With PBE0@PBE, we obtain for an ultrathin sheet of monoclinic SnGeS4 in P2/m (2-layer) an IP of 7.4 eV. With PBE, we obtain for a Te dopant on a Cl site (TeCl) in a sheet of scandium chloride (1 out of 24) (remark: doubtful) an IP of 6.6 eV.